Computed values

Q: What does r²SCAN and r²SCAN+rVV10 give for Pt3Cs2Se4 in Fmmm?
A: The highest polar longitudinal frequency is 225 cm-1.

Q: What does r2SCAN meta-GGA give for PtRb3H5 in P4/mbm?
A: The highest polar longitudinal frequency is 1746 cm-1.

Task: estimate the r2SCAN meta-GGA result for NbTaCu6Se8 in F-43m.
Answer: highest polar longitudinal frequency 321 cm-1

Task: estimate the r2SCAN meta-GGA result for YBO3 in Cmcm.
Answer: highest polar longitudinal frequency 1201 cm-1

Task: estimate the r2SCAN meta-GGA result for RbH3P2O6 in P-1.
Answer: highest polar longitudinal frequency 2946 cm-1

Task: estimate the r2SCAN meta-GGA result for SrO2 in I4/mmm.
Answer: highest polar longitudinal frequency 401 cm-1

Task: estimate the r2SCAN meta-GGA result for Ca4As2S in I-42d.
Answer: highest polar longitudinal frequency 279 cm-1

Task: estimate the r2SCAN meta-GGA result for CaP2N4 in Cc.
Answer: highest polar longitudinal frequency 1246 cm-1